DFT results

r2SCAN predicts that an O atom (bonded to 3 In; 3.14 Å from the defect) at an O vacancy (charge +2; the missing O was bonded to 2 In and 2 Zn; nearest metals In at 2.1 Å, In at 2.2 Å, Zn at 2.4 Å, Zn at 2.7 Å and Zn at 3.3 Å) in amorphous In-Zn-O with In:Zn = 1:1 (remark: not checked against measurements; a learned potential made the glass; without the cell's charged background, about 0.2 eV higher per unit of positive charge; with the core hole its sign may differ) has an initial-state O 1s binding-energy shift (relative to its element's mean in the defect-free film) of -0.08 eV and an initial-state O 1s binding-energy shift (relative to the same atom without the defect) of 0.38 eV.

r2SCAN predicts that an O atom (bonded to 1 In and 2 Ga; 3.09 Å from the defect) at interstitial H (charge -1; as a hydroxyl; nearest metals Ga at 2.6 Å, Ga at 2.7 Å, Ga at 2.8 Å, Ga at 2.9 Å and Ga at 3.0 Å) in amorphous In-Ga oxide (In:Ga = 1:5) (remark: not checked against measurements; a learned potential made the glass; metals trap two of the electrons, and in HSE06 such forms are almost never as stable as charge +1; includes a lasting rearrangement of the glass; without the cell's charged background, about 0.2 eV higher per unit of positive charge; with the core hole its sign may differ) has an initial-state O 1s binding-energy shift (relative to its element's mean in the defect-free film) of -0.15 eV and an initial-state O 1s binding-energy shift (relative to the same atom without the defect) of -0.37 eV.